Task: estimate the r2SCAN+SOC result for cubic LaFeF6 (Fm-3m, No. 225).
Answer: net moment 0.62 μB per atom